Simulation summary

According to DFT (PBEsol), CoPdGe₂ (P2₁, No. 4) has a formation energy per atom of -0.26 eV per atom.
At the LAK level, Sr2TeO5 (C2/c) (remark: doubtful: it includes the strain energy of another functional's geometry) shows a formation energy per atom of -2.41 eV per atom.
At the SCAN level, fluorite-type PtSn₂ (remark: doubtful: it includes the strain energy of another functional's geometry) shows a formation energy per atom of -0.52 eV per atom.
At the DFT (PBEsol) level, HfTi₄V₂N₇ (R3m, No. 160) (remark: doubtful: it includes the strain energy of another functional's geometry) shows a formation energy per atom of -1.70 eV per atom.
According to DFT (PBE), Hf₂ZrSiO₈ (Amm2, No. 38) has a formation energy per atom of -3.07 eV per atom.
At the RPBE level, NaTl-type LiIn shows a formation energy per atom of -0.26 eV per atom.
According to WC, C49 HfSi2 (Cmcm) (remark: doubtful: it includes the strain energy of another functional's geometry) has a formation energy per atom of -0.62 eV per atom.
According to r2SCAN meta-GGA, AlB5As6 (Amm2) (remark: doubtful: it includes the strain energy of another functional's geometry) has a formation energy per atom of 0.36 eV per atom.
According to DFT-LDA, PtO₂ (Fm-3m, No. 225) (remark: doubtful: it includes the strain energy of another functional's geometry) has a formation energy per atom of -0.41 eV per atom. When PtO2 (phase not stated) is measured, the formation enthalpy is -134 kJ/mol (298 K).
At the LAK level, ZrTi3NbN5 (I4mm) shows a formation energy per atom of -1.64 eV per atom.
According to PBE+D3, BaCO₃ (C2/m, No. 12) (remark: doubtful: it includes the strain energy of another functional's geometry) has a formation energy per atom of -2.30 eV per atom. In experiments on BaCO3 (witherite, Pnma), the formation enthalpy is -291.3 kcal/mol (single crystal, 298 K).
At the DFT-LDA level, Co₃Ge₂ (P-6m2, No. 187) (remark: doubtful: it includes the strain energy of another functional's geometry) shows a formation energy per atom of -0.19 eV per atom.
According to r2SCAN meta-GGA, Pb₄SSe₂Te (Pm, No. 6) (remark: doubtful: it includes the strain energy of another functional's geometry) has a formation energy per atom of -0.62 eV per atom.
According to DFT (PBE), MnAl₂B₆ (C2/m, No. 12) (remark: doubtful: it includes the strain energy of another functional's geometry) has a formation energy per atom of -0.11 eV per atom.
At the PBE+D3(BJ) level, an ultrathin sheet of PbAsSe shows a formation energy per atom of 0.19 eV per atom.
At the DFT (PBEsol) level, ordered SrBr₁.₅I₀.₅ (P-6m2, No. 187) (remark: doubtful: it includes the strain energy of another functional's geometry) shows a formation energy per atom of -1.98 eV per atom.
According to DFT (PBE), TiCrCN (R3m, No. 160) (remark: not the ground state; doubtful: it includes the strain energy of another functional's geometry) has a formation energy per atom of -0.71 eV per atom.
At the DFT (PBEsol) level, In2Mn2N3Cl3 (P-6m2) (remark: doubtful: it includes the strain energy of another functional's geometry) shows a formation energy per atom of -0.10 eV per atom.
At the DFT (PBE) level, PtSn₃P₂ (P1, No. 1) shows a formation energy per atom of -0.20 eV per atom.
At the PET-OMat-S (machine-learned potential) level, Na₂PbNP (P4/mmm, No. 123) shows a formation energy per atom of 0.28 eV per atom.
At the LAK level, IrPtNi₆Si₈ (Pm, No. 6) (remark: doubtful: it includes the strain energy of another functional's geometry) shows a formation energy per atom of -0.40 eV per atom.
At the DFT (PBEsol) level, ordered Cs₀.₅Na₀.₅F (P4/mmm, No. 123) shows a formation energy per atom of -2.45 eV per atom.
According to DFT (PBEsol), Na5AlSe2S2 (P21) has a formation energy per atom of -1.11 eV per atom.
According to MACE-MPA-0 (machine-learned potential), Au₄PbSiSb₄ (Amm2, No. 38) has a formation energy per atom of 0.10 eV per atom.
According to DFT (PBE), Au₂Ga₂SeTe₃ (Fmm2, No. 42) (remark: doubtful: it includes the strain energy of another functional's geometry) has a formation energy per atom of 0.05 eV per atom.
According to PET-OMAD-S (machine-learned potential), LaPdGa₂ (Cmmm, No. 65) has a formation energy per atom of -0.76 eV per atom.
At the AM05 level, Sr₂AgGaO₄ (P4/mmm, No. 123) shows a formation energy per atom of -2.04 eV per atom.
According to DFT-LDA, GeSc₄Te₇ (P-3m1, No. 164) (remark: doubtful: it includes the strain energy of another functional's geometry) has a formation energy per atom of -0.98 eV per atom.
At the PW91 level, Pd₃Ni₅Si₈ (Pm, No. 6) (remark: doubtful: it includes the strain energy of another functional's geometry) shows a formation energy per atom of -0.45 eV per atom.
At the revTPSS level, Sr₂ScNbO₆ (I4/m, No. 87) shows a formation energy per atom of -3.10 eV per atom.
According to SevenNet-0 (machine-learned potential), Au₅Ag₆Sb₃ (P3m1, No. 156) has a formation energy per atom of 0.10 eV per atom.
According to rev-vdW-DF2, SnPtSe₄ (P2₁/m, No. 11) has a formation energy per atom of -0.37 eV per atom.